DFT results

When the cadmium sulfide CdS (No. 186) (wurtzite phase, under uniaxial tensile stress in the [10-10] direction) is calculated with DFT (r2SCAN), the deformation energy ΔE at 1% strain in tension is 0.4 meV/atom, the deformation energy ΔE at 2.5% strain in tension is 2.5 meV/atom, the deformation energy ΔE at 5% strain in tension is 9.9 meV/atom, the deformation energy ΔE at 7.5% strain in tension is 22.4 meV/atom, the deformation energy ΔE at 10% strain in tension is 39.8 meV/atom and the deformation energy ΔE at 12.5% strain in tension is 61.8 meV/atom.

We ran DFT (r2SCAN) on the tantalum silicide TaSi2 (No. 180) (C40 phase, pure shear stress on the (11-20) plane in the [0001] direction) and found that its E_strain at shear strain γ = 19.2% is 226.5 meV/atom, its E_strain at shear strain γ = 20.2% is 244.8 meV/atom, its E_strain at shear strain γ = 20.6% is 254.3 meV/atom, its E_strain at shear strain γ = 21% is 262.1 meV/atom, its E_strain at shear strain γ = 21.4% is 270.7 meV/atom and its E_strain at shear strain γ = 21.9% is 278.1 meV/atom.

We ran DFT (r2SCAN) on the Fe-Al compound FeAl (No. 221) (tensile axis ∥ [110], all other σij = 0) (remark: a lower, probably false magnetic state was set aside; run without spin, though a magnetic state lies lower at the highest stress) and found that its deformation energy ΔE at 1% strain in tension is 1.1 meV/atom, its deformation energy ΔE at 2.5% strain in tension is 6.7 meV/atom and its deformation energy ΔE at 5% strain in tension is 26.0 meV/atom.

When ordered O-for-Ge substitution (1 per 16 Ge sites) in Ge (No. 227) (uncharged Imm2 Ge15O, stretched in the [111] direction, transverse and shear stresses relaxed) is calculated with DFT (r2SCAN) (remark: the cell distorts with no load, and only one orientation of that was followed), the deformation energy ΔE at 15% strain in tension is 140.9 meV/atom, the deformation energy ΔE at 17.5% strain in tension is 179.7 meV/atom, the deformation energy ΔE at 20% strain in tension is 218.7 meV/atom and the deformation energy ΔE at 22.5% strain in tension is 255.8 meV/atom.

When ordered Si-for-P substitution (1 per 8 P sites) in indium phosphide InP (No. 216) (F-43m In8P7Si cell, zero net charge, (111)[11-2] shear deformation with all other strains free to relax) is calculated with DFT (r2SCAN), the E_strain at shear strain γ = 21% is 62.3 meV/atom, the E_strain at shear strain γ = 24.5% is 83.0 meV/atom, the E_strain at shear strain γ = 28% is 105.7 meV/atom, the E_strain at shear strain γ = 31.5% is 129.9 meV/atom, the E_strain at shear strain γ = 35% is 155.5 meV/atom and the E_strain at shear strain γ = 38.5% is 181.8 meV/atom.

We ran DFT (r2SCAN) on the strontium fluoride SrF2 (No. 225) (fluorite, sheared on the (111) plane in the [11-2] direction, all other stresses relaxed to zero) and found that its E_strain at shear strain γ = 1.4% is 0.4 meV/atom, its E_strain at shear strain γ = 3.5% is 2.3 meV/atom, its E_strain at shear strain γ = 7% is 9.2 meV/atom, its E_strain at shear strain γ = 10.5% is 20.8 meV/atom, its E_strain at shear strain γ = 14% is 37.1 meV/atom and its E_strain at shear strain γ = 17.5% is 58.0 meV/atom.

We ran DFT (r2SCAN) on the Ni-Al compound NiAl (No. 221) (tensile axis ∥ [221], all other σij = 0) (remark: past the first instability in r2SCAN) and found that its deformation energy ΔE at 10% strain in tension is 79.0 meV/atom, its deformation energy ΔE at 12.5% strain in tension is 115.6 meV/atom, its deformation energy ΔE at 15% strain in tension is 155.7 meV/atom, its deformation energy ΔE at 17.5% strain in tension is 197.5 meV/atom, its deformation energy ΔE at 20% strain in tension is 239.9 meV/atom and its deformation energy ΔE at 22.5% strain in tension is 281.9 meV/atom.

When an ordered alloy with Rh on 1 of 16 Cu sites in Cu (Fm-3m) (neutral Cu15Rh cell of symmetry Im-3m, in tension along [110], other stresses relaxed) is calculated with DFT (r2SCAN), the deformation energy ΔE at 1% strain in tension is 0.6 meV/atom, the deformation energy ΔE at 2.5% strain in tension is 3.2 meV/atom, the deformation energy ΔE at 5% strain in tension is 10.9 meV/atom, the deformation energy ΔE at 6.2% strain in tension is 15.6 meV/atom, the deformation energy ΔE at 7.5% strain in tension is 20.4 meV/atom and the deformation energy ΔE at 8.8% strain in tension is 25.2 meV/atom.

When BAs (No. 216) (uniaxial strain ⊥ (100), zero transverse strain) is calculated with DFT (r2SCAN), the deformation energy ΔE at 1.2% strain in tension is 1.8 meV/atom, the deformation energy ΔE at 3% strain in tension is 10.8 meV/atom, the deformation energy ΔE at 6% strain in tension is 42.2 meV/atom, the deformation energy ΔE at 9% strain in tension is 92.3 meV/atom, the deformation energy ΔE at 12% strain in tension is 159.6 meV/atom and the deformation energy ΔE at 15% strain in tension is 242.2 meV/atom.

We ran DFT (r2SCAN) on the hafnium carbide HfC (No. 225) (tensile axis ∥ [110], all other σij = 0) and found that its deformation energy ΔE at 15% strain in tension is 312.3 meV/atom.

When the Pt-Al compound PtAl2 (No. 225) (fluorite-type, strain applied normal to the (111) planes, in-plane lattice constrained) is calculated with DFT (r2SCAN), the deformation energy ΔE at 18% strain in tension is 263.9 meV/atom, the deformation energy ΔE at 21% strain in tension is 336.3 meV/atom and the deformation energy ΔE at 24% strain in tension is 408.3 meV/atom.

When Si3N4 (P31c) (α-Si3N4-type structure, in tension along [0001], other stresses relaxed) is calculated with DFT (r2SCAN), the deformation energy ΔE at 30% strain in tension is 763.1 meV/atom.